Simulation summary

We ran r2SCAN+rVV10 on a surface O atom (bonded to 2 Hf, and to Ti of the adsorbate; 0.6 Å below the adsorbate-free surface's top heavy atom) beside intact adsorbed TiCl4 on hydroxylated monoclinic HfO2(-111), with 2.3 terminal OH and 2.3 bridging OH per nm² (coverage 0.76 per nm²) (remark: a bond of the surface opens) and found that its minimum bond distance r_min(O–Hf) is 2.17 Å, its longest O–Hf bond is 2.31 Å and its substrate–adsorbate bond distance d(O–Ti) is 1.75 Å.